[r2SCAN+rVV10] slab model of the orthorhombic Pca21 ZrO2 (101) surface (free-standing, 8 cation layers), polar axis: c, surface substitution: one O by 2 F, substitutions per face: 3, cell area: 37 Å² (remark: not checked against measurements; it may have no barrier to the lower form; only metastable): mean F–cation bond distance, F with 4 cation neighbors, film interior = 2.39 angstrom, mean Bader atomic charge of F with cation coordination number 4 inside the film = -0.81 e